At the r2SCAN+rVV10 level, P63/mmc Sr(0001) on Pm-3m Fe4N(110) shows a work of separation of 2.35 J/m², a shortest distance across of 2.41 Å and a contact potential of -1.26 eV.

According to r2SCAN+rVV10, NdSe(100) deposited on Ag$_{2}$ZnSnS$_{4}$(001) has a shortest distance across of 2.65 Å and an interface dipole of -2.01 eV.

According to r2SCAN+rVV10, RuAl(110) deposited on NbO(110) (remark: this method failed its lab check) has a work of separation of 3.55 J/m², a work of adhesion (at most twice the metal's surface energy) of 3.55 J/m² and a contact angle of 72 degrees.

At the r²SCAN level, V$_{3}$Si on top of Si(110), with interfacial Te shows an interface energy of 0.82 J/m².

According to r2SCAN+rVV10, TmIn$_{3}$(100) deposited on SiC(110) (F$\bar{4}$3m) (remark: this method failed a lab check: work of separation) has a work of separation of 2.52 J/m².

According to r2SCAN+rVV10, TiC(100) deposited on ZrNi$_{3}$(10$\bar{1}$0) has a work of separation of 3.34 J/m², a shortest distance across of 1.95 Å and a contact potential of -0.25 eV.

At the r2SCAN+rVV10 with HSE06 band edges level, Ba$_{3}$P$_{2}$O$_{8}$(01$\bar{1}$5) covered by ZnAl$_{2}$Se$_{4}$(100) shows a valence offset (film less substrate) of -0.22 eV and a conduction offset (film less substrate) of -4.05 eV.

At the r2SCAN+rVV10 level, Cr(110) deposited on CaCO$_{3}$(10$\bar{1}$4) (remark: this method failed its lab check) shows a work of separation of 0.89 J/m², a work of adhesion (at most twice the metal's surface energy) of 0.89 J/m² and a contact angle of 136 degrees.

At the r2SCAN+rVV10 with HSE06 band edges level, Te$_{2}$O$_{5}$(001) covered by BaS(100) shows a valence offset (film less substrate) of 2.04 eV and a conduction offset (film less substrate) of 1.77 eV.

At the r2SCAN+rVV10 with HSE06 band edges level, Nb(110) deposited on MgTiO$_{3}$(0001) shows an electron barrier of 0.49 eV.

At the r²SCAN level, VSi2 on Si(111), with segregated Bi shows an interface energy of 2.04 J/m².

At the r²SCAN level, crystalline HfNbC2 on amorphous HfO2 with 4.5 O/nm² between them (remark: a learned potential made the glass) shows a work function of the parted electrode of 5.049 eV.

At the r2SCAN with HSE06 band edges level, Hf$_{3}$Ni on SiO$_{2}$ (remark: a learned potential made the glass; doubtful) shows a hole barrier of 5.574 eV.

According to r2SCAN+rVV10, P63/mmc Ti2InN(0001) on P63/mmc Ru(0001) has a work of separation of 5.75 J/m², a shortest distance across of 2.45 Å and a contact potential of -0.22 eV.

At the HSE06 + SOC level, Si$_{0.71875}$Ge$_{0.25}$Sn$_{0.03125}$/Si$_{0.9375}$Sn$_{0.0625}$ (substrate: Si(110)) shows an electron barrier from the first layer into the second of -0.076 eV, a hole barrier from the first layer into the second of 0.120 eV, a calculated first layer's gap of 0.734 eV and a calculated second layer's gap of 0.778 eV.

According to r2SCAN+rVV10 with HSE06 band edges, the cubic TaN(100)/Cu$_{2}$CdGeTe$_{4}$(001) interface (remark: this method failed a lab check: a barrier's change between two metals on one substrate) has an electron barrier of 0.13 eV and a hole barrier of 0.40 eV.

At the HSE06 with r2SCAN's spin-orbit shift level, the 2D heterostructure Mo$_{0.75}$W$_{0.25}$Se$_{2}$/WSSe shows a calculated lower sheet's gap of 1.904 eV and a calculated upper sheet's gap of 1.776 eV.

At the r2SCAN+rVV10 level, Pm-3m ThTe(110) on I-42d MgGeAs2(100) shows a shortest distance across of 2.77 Å and an interface dipole of -1.43 eV.

According to a dielectric-dependent hybrid + SOC, KTaO3/CaZr0.25Hf0.75O3 on CaZr0.25Hf0.75O3(001) (remark: this method failed a lab check: barrier for electrons) has an electron barrier from the first layer into the second of 2.472 eV.

At the HSE06 + SOC level, Ge/GaAs$_{0.4375}$P$_{0.5625}$ (substrate: GaAs(110)) shows a hole barrier from the first layer into the second of 0.756 eV, a calculated first layer's gap of 0.711 eV and a calculated second layer's gap of 1.664 eV.

At the HSE06 level, Zr substituting for Ni at the NiSi$_{0.5}$Ge$_{0.5}$(010)/Si$_{0.5}$Ge$_{0.5}$(001) interface (areal density 1.62 × 10¹⁴ cm⁻²) (remark: another sort of site lies lower; a lone dopant may differ; an idealized interface; the same calculation in r2SCAN failed its lab check) shows a segregation energy (from the interior of NiSi0.5Ge0.5) of -1.41 eV and a shift of the electron barrier (doped less clean) of -0.19 eV.

According to r2SCAN with HSE06 band edges, YZn on top of H-terminated diamond(110) (remark: this method failed its lab check) has an electron barrier of 4.59 eV and a hole barrier of 0.70 eV.

At the r2SCAN+rVV10 with HSE06 band edges level, YAlO$_{3}$(100) covered by InTaO$_{4}$(110) shows a valence offset (film less substrate) of 0.72 eV and a conduction offset (film less substrate) of -1.28 eV.

According to r2SCAN+rVV10, Ni(111) deposited on Ta$_{2}$O$_{5}$(110) has a spacing of 1.80 Å.